{"compound": "gas-phase dipolar dissociation e⁻ + BO → B⁺ + O⁻ + e⁻", "method": "r2SCAN-D4//ωB97X-D3(BJ)", "remark": "not checked against measurements", "thermochemical threshold E_th(0 K) [eV]": 15.85}